We ran HSE06 on r2SCAN geometries on an H atom (neighbours In at 1.75 Å (which has 4 O), In at 2.40 Å (5 O); nearest O at 2.67 and 2.73 Å) at an O vacancy holding one H (charge -1; as H on metal; the missing O was bonded to 4 In; nearest metals In at 2.1 Å, In at 2.1 Å, In at 2.5 Å, In at 2.6 Å and In at 2.8 Å) in a-In–Ga–Zn–O with cation ratio In:Ga:Zn = 3:1:1 (remark: such values missed their lab check, which had only other elements; a learned potential made the glass; it may ionize in a larger cell; metals trap two of the electrons, and in HSE06 such forms are almost never as stable as charge +1) and found that its electric quadrupole coupling constant C_Q of the ²H nucleus is 0.057 MHz and its quadrupole asymmetry parameter η is 0.21. We ran PBEsol ΔSCF on HSE06 geometries on a Si atom (bonded to 4 O at 1.58 to 1.65 Å; 3.1 Å from the defect's centre; 6.1 Å into the amorphous SiO2 from the other interface) at an O vacancy (charge +2; 4.8 Å into the amorphous SiO2 from the interface) in a stack of a-Al2O3 on a-SiO2 (remark: atoms' shifts narrowly missed their lab check; one small model of the interface; atoms move off their sites; the frozen core made Si's shifts 12% too large in test molecules) and found that its Si 2p core-level shift (CLS) referenced to the same atom in the defect-free cell is 1.00 eV, its initial-state component of the Si 2p CLS vs. the same atom in the defect-free cell is 0.98 eV and its ΔEB^final(Si 2p), screening term only, vs. the same atom without the defect is 0.02 eV. When an In atom (bonded to 6 O; 3.29 Å from the defect) at interstitial H (charge +1; as a hydroxyl; nearest metals Ga at 2.3 Å, Ga at 2.5 Å, Ga at 2.6 Å, Ga at 2.7 Å and Ga at 2.9 Å) in amorphous In-Ga mixed oxide with a molar In-to-Ga ratio of 1:5 is calculated with HSE06 on r2SCAN geometries (remark: such values missed their lab check, which had only other elements; a learned potential made the glass), the QCC C_Q for In-115 is 225 MHz. When a pair made of Ba replacing Hf and Nb replacing Hf in baddeleyite-type hafnium(IV) oxide (charge 0, spin 1/2, about C1 symmetry, nucleus: O with 3 Hf at 2.05 to 2.12 Å, 2.66 Å from the atom with the most spin) is calculated with HSE06 hybrid DFT (remark: this charge is never the stable one), the local p-channel spin population (PAW-sphere projection) is 0.019 electrons. We ran r2SCAN ΔSCF on r2SCAN+rVV10 geometries on an N atom (bonded to 2 C and Ta) of intact adsorbed Ta(NtBu)(NEt2)3 on clean Ir(111) (coverage 0.63 × 10¹⁴ cm⁻²) (remark: not checked against measurements) and found that its core-level N 1s binding-energy shift (relative to N bonded to 2 C and Ta in gaseous Ta(NtBu)(NEt2)3, after adding the adsorbate-free surface's work function) is 0.50 eV, its initial-state part of the N 1s shift (relative to N bonded to 2 C and Ta in gaseous Ta(NtBu)(NEt2)3, after adding the adsorbate-free surface's work function) is 2.17 eV and its final-state (screening) part of the N 1s shift (relative to N bonded to 2 C and Ta in gaseous Ta(NtBu)(NEt2)3, after adding the adsorbate-free surface's work function) is -1.67 eV. When a C atom (bonded to 3 H and C; one of 2 alike) of intact adsorbed HNEt2 on clean Rh(111) (coverage 1.01 × 10¹⁴ cm⁻²) is calculated with PBEsol ΔSCF on r2SCAN+rVV10 geometries (remark: not checked against measurements), the core-level C 1s binding-energy shift (relative to C bonded to 3 H and C in gaseous HNEt2, after adding the adsorbate-free surface's work function) is -0.74 eV. When the first-order saddle point on the gas-phase protolysis pathway from BBr3 + (CH3)2NNH2 to BBr2NHN(CH3)2 + HBr (singlet reaction channel) is calculated with ωB97X-D3(BJ), the distance between the H and Br atoms of the bond being made is 1.84 Å and the H–Br Mayer bond order (forming bond) is 0.48. When an O atom (neighbours Ga at 1.87 Å (which has 4 O), Ga at 1.96 Å (5 O), Ga at 2.00 Å (4 O), Ga at 2.25 Å (5 O); 2.92 Å from the defect) at an O vacancy (charge +2; the missing O was bonded to 3 Ga; nearest metals Ga at 2.3 Å, Ga at 2.3 Å, Ga at 2.9 Å, Ga at 3.0 Å and Zn at 3.3 Å) in amorphous Ga-Zn mixed oxide with a molar Ga-to-Zn ratio of 5:1 is calculated with HSE06 ΔSCF on r2SCAN geometries (remark: not checked against measurements; a learned potential made the glass; includes a lasting rearrangement of the glass; without the cell's charged background, about 0.2 eV higher per unit of positive charge), the O 1s BE shift vs. mean O BE of the defect-free film is 0.83 eV. We ran r2SCAN meta-GGA on N on O's site next to a vacancy of O in α-Al2O3 (R-3c) (net spin 0 μB at charge +3 and 1 μB at charge +2, in a metastable form at charge +3) (remark: one charge would lose its carrier to a band; this method missed its lab check) and found that its (2+/3+) CTL above the VBM is -0.17 eV and its (2+/3+) CTL below the CBM is 7.32 eV. We ran TASK on r2SCAN+rVV10 geometries on the short-circuited W(110)/Pca2_1-Hf0.5Zr0.5O2(001)/W(110) heterostructure (8 cation planes thick, ordered alloy, bcc W strained to fit the film, abrupt single-domain model, polarization counted from cubic fluorite, with 1/2 F added for each outermost cation at its top interface, at the top electrode) (remark: the same calculation in r2SCAN+rVV10 missed its lab check; includes any change in the interface's bonding) and found that its change in the interfacial barrier EC − EF on ferroelectric switching (P away from minus toward the electrode) is -0.83 eV. We ran HSE06 hybrid DFT on a pair made of Ge replacing Si and a Cu interstitial defect in α-quartz silicon(IV) oxide (charge-state-specific ground-state geometry) (remark: the supercell may bias an open shell's anisotropy; not checked against measurements) and found that its (+2/+1) charge transition level above the VBM at -1.5% hydrostatic volume change is 1.529 eV, its (+2/+1) charge transition level above the VBM at +1.5% hydrostatic volume change is 1.465 eV, its defect level E(+2/+1) − Ev, (001) biaxial strain of -2% is 1.543 eV, its defect level E(+2/+1) − Ev, (001) biaxial strain of +2% is 1.429 eV, its Fermi level above EV at which the stable charge state changes between +2 and +1, for the lowest-energy defect orientation at -1% strain under uniaxial stress along [100] is 1.526 eV and its Fermi level above EV at which the stable charge state changes between +2 and +1, for the lowest-energy defect orientation at +1% strain under uniaxial stress along [100] is 1.489 eV. When the breaking of the Si-P bond of SiF3-PH2 by H2O in water, with SiF3-PH2 as a cluster model of P-doped silicon (3 additional explicit water molecules, pure water, associative mechanism) is calculated with r2SCAN-D4/SMD//B3LYP-D4 (remark: this method missed its lab check; the change with temperature is unreliable), the log10 of the reaction rate per bond in 1/s from the Eyring equation for pure water at 80 °C is 7.5 and the log10 of the reaction rate per bond in 1/s from the Eyring equation for pure water at 160 °C is 6.9. We ran r2SCAN on r2SCAN+rVV10 geometries on a surface Ta atom (bonded to 5 N and H, and to C of the adsorbate; 0.6 Å below the adsorbate-free surface's top heavy atom) beside intact adsorbed GaEt3 on distorted, bare (100) slab of cubic TaN (coverage 0.65 × 10¹⁴ cm⁻²) (remark: the thin slab distorts; the surface is metastable, as it has a lower form) and found that its initial-state Bader charge of Ta (no core hole) is 1.79 e and its Bader charge on Ta in the core-hole state, including the charge of the hole is 1.29 e. When a pair made of Cl replacing O and Ga replacing Zr in monoclinic zirconium(IV) oxide (charge +1, spin 1/2, on the O site with 3 Zr at a mean 2.09 Å, about C1 symmetry, nucleus: Zr with 7 O at 2.06 to 2.37 Å, 2.11 Å from the atom with the most spin) is calculated with PBEsol on HSE06 geometries (remark: this charge is never the stable one; the isotropic part lacks core polarization), the anisotropic component (A∥ − A_iso)/2 of the ⁹¹Zr hyperfine tensor is 0.32 MHz. We ran r2SCAN ΔSCF on Cu on Y's site in cubic Y2O3 (Ia-3) (charge -2, on the Y site with 6 O at 2.25 to 2.33 Å, atom: Y with 6 O at 2.15 to 2.36 Å, 3.5 Å from the defect) (remark: such values missed their lab check, which had only other elements) and found that its Y 3d XPS chemical shift vs. the equivalent site in the defect-free crystal is -0.88 eV, its Y 3d core-level shift with respect to the site-averaged pristine bulk value is -0.80 eV, its initial-state component of the yttrium 3d XPS chemical shift, referenced to the same crystallographic site in the defect-free host is -0.85 eV and its final-state relaxation contribution to the Y 3d BE shift from the perfect-lattice value at the same site is -0.03 eV. We ran HSE06 hybrid DFT on an As-vacancy complex in alpha-germanium (at the measured lattice, charge -2, spin 1/2, about Cs symmetry, nucleus: Ge with 4 Ge at 2.46 to 2.53 Å, 2.53 Å from the atom with the most spin, mean of 2 alike) (remark: probably depends on the cell's size; sensitive to the k-mesh; the isotropic part lacks core polarization) and found that its ⁷³Ge A-tensor principal component with the smallest absolute value is -22.6 MHz, its principal HFCC A(⁷³Ge), intermediate in magnitude is -23.4 MHz and its ⁷³Ge principal hyperfine coupling constant (largest in magnitude) is -33.5 MHz.